First-principles data

r2SCAN meta-GGA predicts that chromium at an interstitial site (Cr(i)) in HfO2 [Pca21] (lowest-energy state along the hop path) (remark: not checked against measurements) has a V_rel (q = 0) of 11.2 Å³.
r2SCAN meta-GGA predicts that C on Al's site next to Cl on O's site in alpha-Al2O3 [R-3c] (in its lowest form at each charge) (remark: not checked against measurements) has a V_rel (q = 0) of 12.1 Å³, a biaxial strain coefficient of the formation energy, (001) plane, tensile strain positive, charge state q = 0 of -320 meV/%, a strain derivative of the defect formation energy for uniaxial stress along [100] (tensile strain positive), charge state 0, minimum over defect orientations of -158 meV/% and a strain sensitivity of the defect formation energy under [100] uniaxial tensile stress, signed maximum over orientations (q = 0) of -71 meV/%.
DD-r²SCAN gives Si on C's site next to interstitial H in 4H-SiC [P63mc] (in its lowest form at each charge) (remark: not checked against measurements) a relaxation volume for q = -1, EF at the VBM of 18.3 Å³, a trace of the relaxation volume tensor for q = -1, EF at the CBM of 17.9 Å³, a slope of defect formation energy vs. (001) biaxial tensile strain, charge state -1, Fermi level at VBM of -430 meV/%, a strain derivative of the defect formation energy for uniaxial stress along [100] (tensile strain positive), charge state -1, EF at the VBM, minimum over defect orientations of -175 meV/% and a max. dE_f/dε over orientations (uniaxial stress ∥ [100], tensile ε > 0, q = -1, EF = E_VBM) of -170 meV/%.
DD-r²SCAN gives a titanium dopant on a silicon site next to the nitrogen vacancy (Ti(Si)–V(N)) in β-Si3N4 (minimum-energy configuration at every charge state) (remark: not checked against measurements) a relaxation volume for q = -1, EF at the VBM of 3.3 Å³, a trace of the relaxation volume tensor for q = -1, EF at the CBM of 1.0 Å³, a slope of defect formation energy vs. (001) biaxial tensile strain, charge state -1, Fermi level at VBM of -68 meV/%, a strain derivative of the defect formation energy for uniaxial stress along [100] (tensile strain positive), charge state -1, EF at the VBM, minimum over defect orientations of -89 meV/% and a max. dE_f/dε over orientations (uniaxial stress ∥ [100], tensile ε > 0, q = -1, EF = E_VBM) of 21 meV/%.
DFT (PBEsol) predicts that gallium at an interstitial site (Ga(i)) in cubic CaF2 (lowest-energy state along the hop path) (remark: depends on the cell's size; not checked against measurements) has a relaxation volume for q = +3, EF at the VBM of 32.7 Å³ and a trace of the relaxation volume tensor for q = +3, EF at the CBM of 65.2 Å³.
r2SCAN meta-GGA gives a hafnium dopant on a silicon site next to a zirconium dopant on a silicon site (Hf(Si)–Zr(Si)) in alpha-quartz SiO2 [P3221] (minimum-energy configuration at every charge state) (remark: the pair may not be bound; not checked against measurements) a V_rel (q = 0) of 39.7 Å³, a biaxial strain coefficient of the formation energy, (001) plane, tensile strain positive, charge state q = 0 of -175 meV/%, a strain derivative of the defect formation energy for uniaxial stress along [100] (tensile strain positive), charge state 0, minimum over defect orientations of -114 meV/% and a strain sensitivity of the defect formation energy under [100] uniaxial tensile stress, signed maximum over orientations (q = 0) of -40 meV/%.
r2SCAN meta-GGA gives a titanium dopant on a zirconium site next to an yttrium dopant on a zirconium site (Ti(Zr)–Y(Zr)) in monoclinic ZrO2 [P21/c] (minimum-energy configuration at every charge state) (remark: the pair may not be bound; not checked against measurements) a relaxation volume for q = -2, EF at the VBM of 6.2 Å³ and a trace of the relaxation volume tensor for q = -2, EF at the CBM of 6.0 Å³.
DFT (PBEsol) predicts that platinum at an interstitial site (Pt(i)) in C [Fd-3m] (lowest-energy state along the hop path) (remark: a rival form or path lies close; the same calculation in r2SCAN missed its lab check) has a V_rel (q = 0) of 24.0 Å³.
DD-r²SCAN predicts that the zinc vacancy next to hydrogen at an interstitial site (V(Zn)–H(i)) in zincblende ZnTe (minimum-energy configuration at every charge state) (remark: not checked against measurements) has a relaxation volume for q = -1, EF at the VBM of -7.4 Å³, a trace of the relaxation volume tensor for q = -1, EF at the CBM of -24.3 Å³, a slope of defect formation energy vs. (001) biaxial tensile strain, charge state -1, Fermi level at VBM of 21 meV/%, a strain derivative of the defect formation energy for uniaxial stress along [110] (tensile strain positive), charge state -1, EF at the VBM, minimum over defect orientations of 5 meV/% and a max. dE_f/dε over orientations (uniaxial stress ∥ [110], tensile ε > 0, q = -1, EF = E_VBM) of 16 meV/%.
r2SCAN meta-GGA gives a strontium dopant on a hafnium site next to hydrogen at an interstitial site (Sr(Hf)–H(i)) in ZrHfO4 [Pc] (atomically ordered alloy, global-minimum geometry for each charge state q) (remark: not checked against measurements) a relaxation volume for q = -3, EF at the VBM of 17.5 Å³, a trace of the relaxation volume tensor for q = -3, EF at the CBM of 11.3 Å³, a slope of defect formation energy vs. (001) biaxial tensile strain, charge state -3, Fermi level at VBM of -199 meV/% and a rate of change of formation energy with axial tensile strain, stress applied along [100] only, charge -3, electron chemical potential at the valence band maximum of -10 meV/%.
HSEsol predicts that an aluminum dopant on a silicon site next to a phosphorus dopant on a silicon site (Al(Si)–P(Si)) in zircon (ZrSiO4) (minimum-energy configuration at every charge state) (remark: not checked against measurements) has a V_rel (q = 0) of 2.7 Å³, a biaxial strain coefficient of the formation energy, (001) plane, tensile strain positive, charge state q = 0 of -28 meV/% and a strain derivative of the defect formation energy under uniaxial tension along [100], charge state 0 of -13 meV/%.